Compound	Theory	Remark	Result	lab value
cobalt distannide (110) [I4/mcm]/HgCdTe2(001) [P-4m2] [zincblende (100)]	r2SCAN+rVV10 with HSE06 band edges	this method failed a lab check: a barrier's change between two metals on one substrate	n-type barrier height -0.27 eV; p-type barrier height 0.70 eV	-
amorphous hafnium oxide on top of silicon	r2SCAN with hybrid band edges, after melting in r2SCAN	this method failed its lab check	conduction band step from Si to HfO2 1.695 eV; valence band step from HfO2 to Si 3.421 eV	the interface of Si with HfO2: conduction band offset = 1.5 eV (in size, film, XPS), valence band offset = 2.5 eV (in size, film, internal photoemission)
VPt2/AlGaN2(000-1) interface	r2SCAN with HSE06 band edges	this method failed its lab check	n-type barrier height 1.76 eV; p-type barrier height 2.43 eV	-
palladium(111) deposited on barium sulfate (100)	r2SCAN+rVV10 with HSE06 band edges	-	n-type barrier height 4.10 eV	-
C49-TiSi2/beryllium telluride (110) interface	r2SCAN with HSE06 band edges	this method failed a lab check: a barrier's change between two contacts on one III–V crystal; this method failed a lab check: a barrier's change between two nitrides or other such compounds on Si or Ge	n-type barrier height 1.64 eV; p-type barrier height 0.76 eV	-
NiGa/c-BN(110) interface	r2SCAN with HSE06 band edges	this method failed its lab check	n-type barrier height 2.50 eV; p-type barrier height 3.28 eV	-
palladium monotelluride/gallium nitride (000-1) interface	r2SCAN with HSE06 band edges	this method failed its lab check	n-type barrier height 1.89 eV; p-type barrier height 1.26 eV	-
CuZn/aluminum nitride (0001) interface	r2SCAN with HSE06 band edges	this method failed its lab check	n-type barrier height 2.21 eV; p-type barrier height 3.40 eV	-
Y3Si5/silicon(100) interface, with interfacial Ge	r2SCAN with HSE06 band edges	this method failed its lab check	n-type barrier height 0.31 eV; p-type barrier height 0.81 eV	-
copper dialuminide (101) [I4/mcm]/gallium oxide (100) [C2/m]	r2SCAN+rVV10 with HSE06 band edges	this method failed a lab check: a barrier's change between two metals on one substrate	n-type barrier height -0.11 eV; p-type barrier height 4.28 eV	-
amorphous Dy0.7Ga0.3O1.5 on top of 4H-SiC	r2SCAN with hybrid band edges	a learned potential made the glass; this method failed a lab check: barrier for electrons; 4f levels left out	conduction band step from 4H-SiC to Dy0.7Ga0.3O1.5 -0.073 eV	-
tetraberyllium boride/gallium nitride (10-10) interface	r2SCAN with HSE06 band edges	this method failed its lab check	n-type barrier height 0.54 eV; p-type barrier height 2.61 eV	-
amorphous Be0.9Si0.1O1.1 on GaN	r2SCAN with hybrid band edges	a learned potential made the glass; this method failed a lab check: barrier for electrons	conduction band step from GaN to Be0.9Si0.1O1.1 3.122 eV	-
TiFe2/germanium(111) interface	r2SCAN with HSE06 band edges	this method failed its lab check	n-type barrier height 0.26 eV; p-type barrier height 0.39 eV	-
Cmcm ZrGe2(010) on I41/amd TiO2(112)	r2SCAN+rVV10 with HSE06 band edges	this method failed a lab check: a barrier's change between two metals on one substrate	n-type barrier height 0.20 eV; p-type barrier height 3.40 eV	-
platinum diselenide (0001) [P-3m1]/tin disulfide (0001) [P-3m1]	r2SCAN+rVV10 with HSE06 band edges	this method failed a lab check: a barrier's change between two metals on one substrate	n-type barrier height 0.25 eV; p-type barrier height 2.03 eV	-